DFT results

* (11-20) trigonal In3NiPd surface (P3m1, No. 156), 4.4 Å slab: revPBE (remark: doubtful) density of states within about 0.2 eV of the Fermi level 0.689 states/eV per atom